Simulation summary

crystal	space group	theory	result
MgMn8Al5S	I4/mmm	r2SCAN	bulk modulus 87 GPa
Fe19As10	P4	r2SCAN	largest atomic moment 2.96 μB; magnetisation 1.49 T; size of the spin polarisation at Fermi level 31 %; lead of parallel spins over the best other order 5 meV per magnetic atom
Sc3Cu5	P-62m	r2SCAN	volume 16.1 Å³ per atom
Ba2Sb2O5	Pnma	HSE06	calculated least direct gap 3.38 eV; calculated band gap with spin-orbit coupling 3.37 eV